Relaxed structures from a DFT study of these cases, among others:
- the reaction HfBr3* + F* + HBr(g) → HfBr4* + HF(g) at the added Hf atom (originally bonded to 6 F) on HfF4(100) with one added HfF4 unit
- the reaction HfBr4* → HfBr4(g) at the added Hf atom (originally bonded to 6 F) on HfF4(100) with one added HfF4 unit
- the reaction Hf* + 4 F* → HfF4(g) at the added Hf atom (originally bonded to 6 F) on HfF4(100) with one added HfF4 unit
- the reaction Hf* + 4 F* + 4 HBr(g) → HfBr4(g) + 4 HF(g) at the added Hf atom (originally bonded to 6 F) on HfF4(100) with one added HfF4 unit
- the etch reaction HfF4(s) + 4 HBr(g) → HfBr4(g) + 4 HF(g) of bulk HfF4 (C2/c)
- the reaction HfBr3* + F* + SiBr4(g) → HfBr4* + SiFBr3(g) at the added Hf atom (originally bonded to 6 F) on HfF4(100) with one added HfF4 unit
- the reaction Hf* + 4 F* + 4 SiBr4(g) → HfBr4(g) + 4 SiFBr3(g) at the added Hf atom (originally bonded to 6 F) on HfF4(100) with one added HfF4 unit
- the added Hf atom (originally bonded to 6 F) carrying 3 Br (the surface has 3 F fewer) on HfF4(100) with one added HfF4 unit

They can include metastable forms and reference structures, such as a clean host or a free molecule. Learned potentials proposed many of the starting structures, and made any amorphous part.

A slab (Br4F128Hf33), relaxed in r2SCAN+rVV10 with the first 54 atoms held:
165
Lattice="12.5099 0 0 -3.1301 12.1119 0 0 0 35" pbc="T T F"
F 6.862 3.337 6
F -0.847 4.198 6.009
F -0.958 9.393 6
F 3.844 10.254 6.009
F 12.185 1.041 6.611
F 3.534 3.062 6.595
F 4.365 7.097 6.611
F 8.224 9.118 6.595
F 9.27 5.714 6.898
F 1.45 11.769 6.898
F 7.005 0.626 7.086
F -0.815 6.682 7.086
F 9.272 3.13 7.294
F 1.452 9.186 7.294
Hf 7.364 2.529 7.61
Hf 10.753 4.718 7.566
Hf -0.456 8.585 7.61
Hf 2.933 10.774 7.566
F 1.586 2.205 8.095
F 6.276 8.261 8.095
F 4.196 5.037 8.199
F 8.885 11.093 8.199
F 5.468 2.561 8.308
F 10.158 8.617 8.308
F 11.482 2.902 8.389
F 3.661 8.958 8.389
Hf -0.117 1.059 8.47
Hf 3.429 3.119 8.461
Hf 4.573 7.115 8.47
Hf 8.118 9.175 8.461
F 7.421 4.031 8.985
F -0.319 5.206 9.028
F -0.399 10.087 8.985
F 4.371 11.262 9.028
F 1.973 4.347 9.243
F 6.662 10.404 9.243
F 10.512 0.708 9.254
F 3.602 1.217 9.28
F 8.157 1.512 9.276
F 6.129 6.044 9.302
F 2.691 6.764 9.254
F 8.292 7.274 9.28
F 0.337 7.568 9.277
F -1.691 12.1 9.302
F 9.638 5.04 9.384
F 1.818 11.096 9.384
F 0.243 1.979 10.409
F 4.248 3.604 10.396
Hf 7.881 5.522 10.368
Hf 1.084 5.927 10.354
F 4.932 8.034 10.409
F 8.938 9.661 10.396
Hf 0.06 11.578 10.368
Hf 5.774 11.983 10.354
F 7.162 0.31 11.419
F 8.656 3.909 11.446
F 6.281 4.594 11.412
F 2.771 5.398 11.432
F -0.665 6.384 11.406
F 0.857 9.96 11.445
F 5.296 10.254 11.444
F -1.524 10.654 11.42
F 7.462 11.448 11.412
F 4.668 0.379 11.513
F 2.29 0.925 11.516
F 9.449 1.511 11.516
F 0.605 4.208 11.47
F 9.35 6.462 11.492
F 6.97 6.966 11.528
F 1.613 7.57 11.512
F -0.005 0.388 12.318
Hf 0.914 2.267 12.334
Hf 4.389 4.423 12.314
Hf 5.605 8.327 12.338
Hf 9.073 10.483 12.308
F 2.782 3.082 12.362
F 4.685 6.442 12.355
F 7.479 9.126 12.355
F 5.167 2.57 12.744
F 11.436 2.58 12.733
F 3.603 8.619 12.719
F 9.87 8.633 12.733
F 10.327 4.76 13.035
Hf 5.973 0.711 13.128
F 7.55 2.077 13.09
Hf 9.426 2.871 13.115
Hf 10.641 6.769 13.103
F -0.259 8.118 13.142
Hf 1.611 8.934 13.114
F 2.549 10.803 13.078
F 5.693 4.763 13.926
F -0.209 5.751 13.893
F 5.583 9.684 13.915
F 0.269 10.298 13.931
F -2.149 10.83 13.936
F 7.858 10.955 13.948
F 4.055 0.534 13.993
F 9.74 1.001 14.037
F 1.584 1.188 14.016
F 0.94 3.586 13.979
F 8.071 4.202 13.986
F 3.183 4.86 14.018
F 8.692 6.585 13.974
F 1.93 7.019 13.983
F 6.284 7.278 14.048
F 4.491 11.868 13.96
F 10.143 3.253 15.012
Hf 1.415 5.296 15.04
F -1.763 7.429 15.038
F 6.113 1.451 15.077
Hf 7.16 5.685 15.092
F 2.296 9.246 15.057
Hf 6.147 11.316 15.093
Hf -0.655 11.734 15.076
F 6.967 9.678 16.032
F 0.487 6.839 16.112
F -1.011 9.884 16.067
F 4.486 10.499 16.121
F 8.403 0.761 16.23
F 2.918 1.296 16.21
F 6.735 3.874 16.178
F -0.162 4.426 16.151
F 8.877 5.202 16.197
F 5.387 5.973 16.169
F 1.054 11.28 16.229
F 2.265 3.792 16.262
F -2.276 11.979 16.324
F 2.778 6.159 16.373
F 7.51 7.22 16.436
F 7.592 12.032 16.366
Hf 6.954 1.988 17.003
F 11.301 2.212 16.964
Hf 10.465 4.096 16.962
Hf -0.949 8.046 16.971
Hf 2.626 10.181 16.992
F 3.718 8.371 17.121
F 9.575 8.532 17.074
F 4.913 2.391 17.221
F 6.203 0.073 17.34
F 8.776 2.949 17.325
F 10.863 6.11 17.295
F 0.973 8.947 17.302
F 1.042 2.013 17.723
Hf 2.986 2.654 17.791
Hf 4.192 6.547 17.794
Hf 12.049 0.514 17.888
Hf 7.604 8.769 17.881
F 4.014 4.519 18.049
F 8.65 10.585 18.154
F 5.936 7.279 18.381
F 6.162 9.847 18.51
F 3.322 0.934 18.804
F 10.759 3.997 18.811
F -0.956 8.073 18.837
F 6.877 2.152 18.869
F 2.77 10.095 18.852
F 10.717 0.856 19.16
F 0.9 0.191 19.378
F 3.182 6.731 19.361
F 8.311 7.977 19.43
Br 2.103 3.395 20.111
Hf 2.515 0.533 20.795
Br -0.15 10.247 20.815
Br 4.641 1.343 21.763
Br 0.886 0.859 22.606

A slab (Br4F128Hf33), relaxed in r2SCAN+rVV10 with the first 54 atoms held:
165
Lattice="12.5099 0 0 -3.1301 12.1119 0 0 0 35" pbc="T T F"
F 6.862 3.337 6
F -0.847 4.198 6.009
F -0.958 9.393 6
F 3.844 10.254 6.009
F 12.185 1.041 6.611
F 3.534 3.062 6.595
F 4.365 7.097 6.611
F 8.224 9.118 6.595
F 9.27 5.714 6.898
F 1.45 11.769 6.898
F 7.005 0.626 7.086
F -0.815 6.682 7.086
F 9.272 3.13 7.294
F 1.452 9.186 7.294
Hf 7.364 2.529 7.61
Hf 10.753 4.718 7.566
Hf -0.456 8.585 7.61
Hf 2.933 10.774 7.566
F 1.586 2.205 8.095
F 6.276 8.261 8.095
F 4.196 5.037 8.199
F 8.885 11.093 8.199
F 5.468 2.561 8.308
F 10.158 8.617 8.308
F 11.482 2.902 8.389
F 3.661 8.958 8.389
Hf -0.117 1.059 8.47
Hf 3.429 3.119 8.461
Hf 4.573 7.115 8.47
Hf 8.118 9.175 8.461
F 7.421 4.031 8.985
F -0.319 5.206 9.028
F -0.399 10.087 8.985
F 4.371 11.262 9.028
F 1.973 4.347 9.243
F 6.662 10.404 9.243
F 10.512 0.708 9.254
F 3.602 1.217 9.28
F 8.157 1.512 9.276
F 6.129 6.044 9.302
F 2.691 6.764 9.254
F 8.292 7.274 9.28
F 0.337 7.568 9.277
F -1.691 12.1 9.302
F 9.638 5.04 9.384
F 1.818 11.096 9.384
F 0.243 1.979 10.409
F 4.248 3.604 10.396
Hf 7.881 5.522 10.368
Hf 1.084 5.927 10.354
F 4.932 8.034 10.409
F 8.938 9.661 10.396
Hf 0.06 11.578 10.368
Hf 5.774 11.983 10.354
F 7.156 0.299 11.409
F 6.275 4.611 11.407
F 2.772 5.399 11.434
F -0.664 6.384 11.406
F 0.879 9.952 11.424
F 5.301 10.257 11.45
F -1.526 10.655 11.427
F 7.465 11.45 11.418
F 4.677 0.377 11.49
F 2.29 0.923 11.527
F 9.452 1.51 11.519
F 8.647 3.915 11.462
F 0.605 4.207 11.468
F 9.355 6.462 11.485
F 6.971 6.977 11.518
F 1.607 7.566 11.517
F -0.002 0.387 12.333
Hf 0.914 2.269 12.331
Hf 4.388 4.43 12.313
Hf 5.601 8.333 12.336
Hf 9.068 10.481 12.32
F 2.781 3.084 12.365
F 4.677 6.452 12.368
F 7.476 9.131 12.366
F 5.184 2.585 12.703
F 11.435 2.575 12.727
F 3.593 8.642 12.703
F 9.875 8.628 12.73
F 10.321 4.753 13.037
Hf 5.962 0.721 13.108
F 7.551 2.077 13.058
Hf 9.43 2.864 13.126
Hf 10.645 6.76 13.099
Hf 1.606 8.933 13.121
F 2.521 10.818 13.127
F -0.252 8.099 13.168
F 0.217 10.327 13.814
F 3.993 0.638 13.903
F 5.715 4.766 13.913
F -0.217 5.733 13.896
F 8.691 6.562 13.946
F 5.56 9.675 13.935
F 4.492 11.874 13.931
F 1.559 1.211 14.046
F 0.932 3.591 13.974
F 8.085 4.16 14.042
F 3.201 4.845 14.034
F 1.944 6.987 13.964
F 6.311 7.291 14.022
F -2.171 10.822 13.953
F 7.825 10.944 13.976
F 9.727 1.005 14.055
F 6.119 1.487 15.032
F 10.196 3.242 15.024
Hf 1.421 5.285 15.041
F -1.784 7.431 15.036
Hf -0.629 11.758 15.031
Hf 7.166 5.698 15.079
F 2.27 9.179 15.081
Hf 6.099 11.319 15.102
F 1.289 11.294 15.81
F 5.37 6.084 16.095
F 0.458 6.84 16.059
F 6.846 9.704 16.119
F -0.851 9.913 16.081
F 4.36 10.53 16.112
F 8.353 0.75 16.23
F 2.261 3.731 16.238
F 6.736 3.961 16.218
F -0.151 4.443 16.184
F 8.925 5.23 16.186
F -2.308 11.941 16.263
F 2.926 1.134 16.362
F 2.743 6.143 16.419
F 7.546 7.24 16.392
F 7.558 12.084 16.375
Hf 6.916 2.027 16.965
F 11.398 2.241 17.038
Hf 10.471 4.105 16.972
Hf -0.95 8.056 16.957
F 9.591 8.578 17.002
Hf 2.509 10.22 17.015
F 4.903 2.448 17.064
F 3.665 8.435 17.226
F 6.141 0.13 17.332
F 8.778 2.935 17.267
F 1.077 8.79 17.314
F 10.893 6.139 17.366
Hf 12.087 0.466 17.849
Hf 3.013 2.708 17.849
Hf 4.205 6.562 17.781
Hf 7.618 8.727 17.882
F 1.13 1.831 17.955
F 4.196 4.555 17.993
F 8.597 10.559 18.074
F 0.857 11.043 18.174
F 5.981 7.256 18.341
F 6.232 9.761 18.686
F 6.816 2.198 18.834
F 10.631 4.016 18.835
F -0.976 8.32 18.811
F 3.666 1.275 19.085
F 10.87 0.815 19.231
F 2.232 3.697 19.255
F 8.422 7.864 19.346
F 3.3 6.729 19.412
Br 3.213 10.313 19.627
Br -1.884 11.639 19.918
Hf 0.798 11.478 20.175
Br 0.301 9.562 21.629
Br 4.875 0.892 21.858

A slab (Br4F128Hf33), relaxed in r2SCAN+rVV10 with the first 54 atoms held:
165
Lattice="12.5099 0 0 -3.1301 12.1119 0 0 0 35" pbc="T T F"
F 6.862 3.337 6
F -0.847 4.198 6.009
F -0.958 9.393 6
F 3.844 10.254 6.009
F 12.185 1.041 6.611
F 3.534 3.062 6.595
F 4.365 7.097 6.611
F 8.224 9.118 6.595
F 9.27 5.714 6.898
F 1.45 11.769 6.898
F 7.005 0.626 7.086
F -0.815 6.682 7.086
F 9.272 3.13 7.294
F 1.452 9.186 7.294
Hf 7.364 2.529 7.61
Hf 10.753 4.718 7.566
Hf -0.456 8.585 7.61
Hf 2.933 10.774 7.566
F 1.586 2.205 8.095
F 6.276 8.261 8.095
F 4.196 5.037 8.199
F 8.885 11.093 8.199
F 5.468 2.561 8.308
F 10.158 8.617 8.308
F 11.482 2.902 8.389
F 3.661 8.958 8.389
Hf -0.117 1.059 8.47
Hf 3.429 3.119 8.461
Hf 4.573 7.115 8.47
Hf 8.118 9.175 8.461
F 7.421 4.031 8.985
F -0.319 5.206 9.028
F -0.399 10.087 8.985
F 4.371 11.262 9.028
F 1.973 4.347 9.243
F 6.662 10.404 9.243
F 10.512 0.708 9.254
F 3.602 1.217 9.28
F 8.157 1.512 9.276
F 6.129 6.044 9.302
F 2.691 6.764 9.254
F 8.292 7.274 9.28
F 0.337 7.568 9.277
F -1.691 12.1 9.302
F 9.638 5.04 9.384
F 1.818 11.096 9.384
F 0.243 1.979 10.409
F 4.248 3.604 10.396
Hf 7.881 5.522 10.368
Hf 1.084 5.927 10.354
F 4.932 8.034 10.409
F 8.938 9.661 10.396
Hf 0.06 11.578 10.368
Hf 5.774 11.983 10.354
F 7.172 0.307 11.438
F 6.284 4.588 11.415
F 2.776 5.4 11.431
F -0.678 6.37 11.383
F 5.291 10.255 11.446
F -1.532 10.659 11.405
F 7.458 11.456 11.42
F 4.667 0.39 11.508
F 2.289 0.935 11.502
F 9.45 1.528 11.499
F 8.673 3.924 11.467
F 0.608 4.209 11.469
F 9.355 6.445 11.497
F 6.974 6.963 11.523
F 1.613 7.562 11.531
F 0.831 9.959 11.459
F -0.006 0.391 12.328
Hf 0.917 2.27 12.331
Hf 4.394 4.423 12.317
Hf 5.606 8.33 12.338
F 7.469 9.132 12.33
Hf 9.071 10.484 12.306
F 2.789 3.089 12.37
F 4.693 6.44 12.356
F 11.438 2.582 12.749
F 3.602 8.612 12.724
F 9.848 8.623 12.73
F 5.17 2.568 12.756
F 2.535 10.798 13.013
Hf 5.967 0.703 13.139
F 7.555 2.052 13.11
Hf 9.425 2.853 13.126
F 10.338 4.754 13.122
Hf 10.65 6.766 13.086
F -0.276 8.14 13.081
Hf 1.61 8.945 13.114
F -0.149 5.786 13.835
F 5.684 4.764 13.939
F 5.587 9.682 13.925
F -2.098 10.815 13.892
F 4.05 0.489 13.994
F 9.724 0.924 13.972
F 1.619 1.201 13.982
F 0.958 3.591 13.98
F 8.056 4.192 13.979
F 3.168 4.902 14.018
F 8.708 6.586 13.981
F 6.317 7.283 14.03
F 7.886 10.906 13.97
F 4.426 11.829 14.037
F 1.913 7.11 14.072
F 0.308 10.224 14.069
Hf 1.412 5.301 15.05
F -1.734 7.45 15.015
F 6.098 1.472 15.083
F 10.075 3.133 15.051
Hf 7.174 5.688 15.09
F 2.47 9.364 15.062
Hf 6.162 11.305 15.118
Hf -0.698 11.754 15.103
F 0.688 0.003 16.135
F -0.231 4.417 16.052
F 5.385 6.077 16.122
F 6.966 9.651 16.066
F 8.401 0.781 16.201
F 2.863 1.279 16.239
F 6.734 3.913 16.216
F 8.919 5.171 16.159
F 0.451 6.758 16.16
F -1.101 9.958 16.15
F 4.521 10.46 16.215
F 1.062 11.319 16.233
F 2.204 3.849 16.343
F 7.594 12.027 16.349
F 2.798 6.246 16.36
F 7.547 7.187 16.459
Hf -0.972 8.044 16.945
Hf 6.962 2.001 16.996
F 11.423 2.216 17.009
Hf 10.48 4.053 16.977
F 0.984 8.912 17.049
Hf 2.59 10.213 16.95
F 9.568 8.495 17.114
F 4.928 2.339 17.188
F 6.257 0.038 17.343
F 10.852 6.108 17.329
F 8.776 2.946 17.362
F 3.601 8.477 17.472
Hf 3.019 2.689 17.848
Hf 4.198 6.537 17.797
Hf 12.111 0.444 17.931
F 1.119 1.931 17.921
F 4.19 4.533 17.92
Hf 7.58 8.734 17.912
F 8.595 10.536 18.185
F 5.953 7.239 18.387
F -1.594 11.503 18.477
F 6.113 9.77 18.562
F 10.458 0.692 18.82
F 10.759 3.994 18.83
F -0.811 8.171 18.803
F 3.457 1.028 18.917
F 6.861 2.109 18.867
F 3.251 6.565 19.413
F 2.483 3.503 19.46
F 8.315 7.957 19.46
Br 1.849 10.398 19.494
Hf -0.588 11.738 20.279
Br 0.298 0.898 20.642
Br -1.254 9.697 21.452
Br 3.711 0.863 22.066

A slab (Br4F128Hf33), relaxed in r2SCAN+rVV10 with the first 54 atoms held:
165
Lattice="12.5099 0 0 -3.1301 12.1119 0 0 0 35" pbc="T T F"
F 6.862 3.337 6
F -0.847 4.198 6.009
F -0.958 9.393 6
F 3.844 10.254 6.009
F 12.185 1.041 6.611
F 3.534 3.062 6.595
F 4.365 7.097 6.611
F 8.224 9.118 6.595
F 9.27 5.714 6.898
F 1.45 11.769 6.898
F 7.005 0.626 7.086
F -0.815 6.682 7.086
F 9.272 3.13 7.294
F 1.452 9.186 7.294
Hf 7.364 2.529 7.61
Hf 10.753 4.718 7.566
Hf -0.456 8.585 7.61
Hf 2.933 10.774 7.566
F 1.586 2.205 8.095
F 6.276 8.261 8.095
F 4.196 5.037 8.199
F 8.885 11.093 8.199
F 5.468 2.561 8.308
F 10.158 8.617 8.308
F 11.482 2.902 8.389
F 3.661 8.958 8.389
Hf -0.117 1.059 8.47
Hf 3.429 3.119 8.461
Hf 4.573 7.115 8.47
Hf 8.118 9.175 8.461
F 7.421 4.031 8.985
F -0.319 5.206 9.028
F -0.399 10.087 8.985
F 4.371 11.262 9.028
F 1.973 4.347 9.243
F 6.662 10.404 9.243
F 10.512 0.708 9.254
F 3.602 1.217 9.28
F 8.157 1.512 9.276
F 6.129 6.044 9.302
F 2.691 6.764 9.254
F 8.292 7.274 9.28
F 0.337 7.568 9.277
F -1.691 12.1 9.302
F 9.638 5.04 9.384
F 1.818 11.096 9.384
F 0.243 1.979 10.409
F 4.248 3.604 10.396
Hf 7.881 5.522 10.368
Hf 1.084 5.927 10.354
F 4.932 8.034 10.409
F 8.938 9.661 10.396
Hf 0.06 11.578 10.368
Hf 5.774 11.983 10.354
F 7.165 0.303 11.425
F 6.269 4.618 11.405
F 2.778 5.403 11.428
F -0.666 6.376 11.415
F 0.872 9.951 11.423
F -1.528 10.655 11.414
F 7.464 11.453 11.416
F 4.686 0.378 11.487
F 2.293 0.929 11.518
F 9.445 1.506 11.536
F 8.624 3.913 11.476
F 0.606 4.211 11.465
F 9.353 6.47 11.483
F 6.974 6.982 11.516
F 1.605 7.565 11.512
F 5.304 10.255 11.451
F -0.003 0.391 12.323
Hf 0.914 2.271 12.323
Hf 4.39 4.429 12.314
Hf 5.604 8.331 12.341
Hf 9.068 10.487 12.317
F 2.782 3.089 12.369
F 4.686 6.451 12.38
F 7.476 9.136 12.375
F 5.194 2.586 12.71
F 11.432 2.571 12.719
F 3.595 8.632 12.695
F 9.869 8.627 12.728
F 10.307 4.75 13.004
Hf 5.965 0.717 13.124
F 7.552 2.07 13.098
Hf 9.434 2.861 13.142
Hf 10.634 6.761 13.093
Hf 1.609 8.932 13.116
F 2.526 10.816 13.105
F -0.254 8.086 13.165
F 0.222 10.312 13.821
F 3.982 0.65 13.866
F 5.724 4.759 13.922
F -0.281 5.723 13.949
F 5.56 9.671 13.941
F -2.149 10.83 13.912
F 1.577 1.232 14.019
F 0.908 3.607 13.957
F 3.196 4.868 14.019
F 8.708 6.539 13.975
F 1.911 6.97 13.953
F 6.338 7.279 14.028
F 7.829 10.959 13.982
F 4.488 11.868 13.963
F 9.726 1.014 14.101
F 8.095 4.139 14.094
F 10.259 3.269 15.017
Hf 1.404 5.282 15.032
F -1.799 7.508 15.039
F 2.303 9.166 15.049
Hf -0.616 11.775 15.01
F 6.086 1.462 15.082
Hf 7.163 5.682 15.109
Hf 6.106 11.305 15.13
F 1.364 11.319 15.723
F 0.417 6.832 16.045
F 2.317 3.71 16.128
F 5.353 6.1 16.085
F 6.884 9.663 16.09
F -0.934 9.952 16.063
F 4.372 10.501 16.139
F -2.355 12.023 16.115
F 8.933 5.218 16.214
F 8.344 0.728 16.256
F 2.939 1.148 16.335
F 6.683 3.935 16.256
F -0.112 4.413 16.252
F 2.691 6.127 16.441
F 7.543 7.211 16.436
F 7.538 12.025 16.459
Hf -0.971 8.077 16.909
Hf 6.924 1.997 17.014
Hf 10.482 4.086 16.993
Hf 2.484 10.233 17.019
F 11.284 2.19 17.143
F 9.576 8.559 17.052
F 0.986 8.836 17.143
F 8.771 2.934 17.219
F 3.612 8.418 17.23
F 4.906 2.31 17.28
F 10.907 6.179 17.375
F 6.212 0.056 17.467
Hf 12.196 0.411 17.849
F 1.07 1.965 17.818
Hf 2.962 2.758 17.8
Hf 4.183 6.556 17.773
F 4.229 4.536 17.904
Hf 7.571 8.738 17.904
F 0.721 11.178 17.962
F 8.593 10.53 18.175
F 5.946 7.269 18.345
F 6.141 9.79 18.606
F -1.718 11.758 18.731
F 6.947 2.182 18.879
F 10.549 4.085 18.862
F 2.141 3.885 19.075
F 3.254 1.304 19.17
F 3.336 6.626 19.438
F 8.332 7.893 19.403
Br -0.884 8.59 19.427
F 11.388 0.815 19.49
Br 2.554 9.876 19.666
Hf 0.134 11.444 19.917
Br 4.782 0.475 21.527
Br -1.536 11.054 21.719

A slab (Br4F128Hf33), relaxed in r2SCAN+rVV10 with the first 54 atoms held:
165
Lattice="12.5099 0 0 -3.1301 12.1119 0 0 0 35" pbc="T T F"
F 6.862 3.337 6
F -0.847 4.198 6.009
F -0.958 9.393 6
F 3.844 10.254 6.009
F 12.185 1.041 6.611
F 3.534 3.062 6.595
F 4.365 7.097 6.611
F 8.224 9.118 6.595
F 9.27 5.714 6.898
F 1.45 11.769 6.898
F 7.005 0.626 7.086
F -0.815 6.682 7.086
F 9.272 3.13 7.294
F 1.452 9.186 7.294
Hf 7.364 2.529 7.61
Hf 10.753 4.718 7.566
Hf -0.456 8.585 7.61
Hf 2.933 10.774 7.566
F 1.586 2.205 8.095
F 6.276 8.261 8.095
F 4.196 5.037 8.199
F 8.885 11.093 8.199
F 5.468 2.561 8.308
F 10.158 8.617 8.308
F 11.482 2.902 8.389
F 3.661 8.958 8.389
Hf -0.117 1.059 8.47
Hf 3.429 3.119 8.461
Hf 4.573 7.115 8.47
Hf 8.118 9.175 8.461
F 7.421 4.031 8.985
F -0.319 5.206 9.028
F -0.399 10.087 8.985
F 4.371 11.262 9.028
F 1.973 4.347 9.243
F 6.662 10.404 9.243
F 10.512 0.708 9.254
F 3.602 1.217 9.28
F 8.157 1.512 9.276
F 6.129 6.044 9.302
F 2.691 6.764 9.254
F 8.292 7.274 9.28
F 0.337 7.568 9.277
F -1.691 12.1 9.302
F 9.638 5.04 9.384
F 1.818 11.096 9.384
F 0.243 1.979 10.409
F 4.248 3.604 10.396
Hf 7.881 5.522 10.368
Hf 1.084 5.927 10.354
F 4.932 8.034 10.409
F 8.938 9.661 10.396
Hf 0.06 11.578 10.368
Hf 5.774 11.983 10.354
F 7.147 0.304 11.399
F 0.607 4.21 11.45
F 6.279 4.604 11.409
F 2.782 5.407 11.413
F -0.663 6.375 11.426
F -1.529 10.651 11.409
F 7.468 11.457 11.416
F 4.66 0.373 11.52
F 2.29 0.926 11.518
F 9.439 1.509 11.519
F 8.647 3.921 11.47
F 9.358 6.464 11.495
F 6.979 6.977 11.517
F 1.605 7.57 11.52
F 0.856 9.965 11.458
F 5.299 10.257 11.451
F 0.002 0.395 12.339
Hf 0.914 2.274 12.331
Hf 4.385 4.427 12.312
Hf 5.607 8.328 12.34
Hf 9.076 10.487 12.311
F 2.777 3.092 12.363
F 4.696 6.446 12.361
F 7.477 9.138 12.356
F 5.162 2.568 12.728
F 11.426 2.573 12.694
F 3.599 8.624 12.726
F 9.856 8.63 12.75
F 10.326 4.751 13.033
Hf 5.974 0.713 13.112
F 7.551 2.079 13.064
Hf 9.439 2.866 13.13
Hf 10.639 6.764 13.107
F -0.275 8.118 13.147
Hf 1.602 8.927 13.127
F 2.533 10.807 13.116
F 0.876 3.632 13.926
F 5.718 4.743 13.919
F 5.598 9.668 13.93
F -2.125 10.842 13.91
F 4.519 11.857 13.901
F 4.045 0.556 14.017
F 9.741 1.005 14.041
F 1.614 1.238 14.03
F 3.185 4.909 13.976
F -0.275 5.775 13.981
F 8.72 6.545 13.992
F 1.904 7.004 13.995
F 6.332 7.263 14.024
F 0.263 10.289 13.96
F 7.862 10.961 13.969
F 8.099 4.148 14.064
F 6.125 1.444 15.037
F 10.234 3.226 15.031
Hf 1.42 5.267 15.072
Hf 7.158 5.66 15.095
F -1.798 7.535 15.075
F 2.279 9.206 15.067
Hf 6.131 11.336 15.083
Hf -0.655 11.768 15.086
F 2.338 3.657 15.998
F 6.972 9.687 16.049
F 5.363 6.053 16.103
F 0.454 6.901 16.097
F -1.074 9.931 16.093
F 4.466 10.478 16.079
F 8.317 0.732 16.199
F 6.734 3.934 16.239
F -0.151 4.471 16.217
F 8.953 5.217 16.213
F 1.069 11.231 16.205
F -2.415 12.036 16.165
F 10.655 0.034 16.379
F 2.831 1.156 16.431
F 7.529 7.209 16.407
F 2.711 6.048 16.481
Hf -0.998 8.085 16.926
Hf 6.871 1.987 16.998
Hf 10.481 4.066 17.009
F 3.703 8.286 17.028
Hf 2.637 10.133 16.98
F 4.866 2.383 17.083
F 9.5 8.566 17.135
F 11.49 2.258 17.157
F 8.791 2.886 17.23
F 0.918 8.936 17.336
F 6.179 0.036 17.359
F -1.602 6.204 17.44
Hf 4.199 6.492 17.82
Hf 7.427 8.696 17.849
Hf 12.087 0.36 17.897
Hf 2.9 2.746 17.866
F 4.203 4.519 18.086
F 8.132 10.576 18.145
F 1.194 1.581 18.266
F 6.049 7.055 18.4
F 5.803 9.532 18.37
F 1.714 4.128 18.461
F -1.111 8.676 18.839
F 2.888 9.96 18.821
F -2.181 11.19 18.816
F 6.867 2.163 18.858
F 10.495 4.084 18.876
F 11.067 0.853 19.387
F 3.299 6.84 19.42
F 3.615 2.159 19.496
Br 8.526 8.149 20.099
Hf -1.571 9.973 20.508
Br 0.533 11.228 20.461
Br 9.458 11.318 21.939
Br -0.908 8.15 22.035
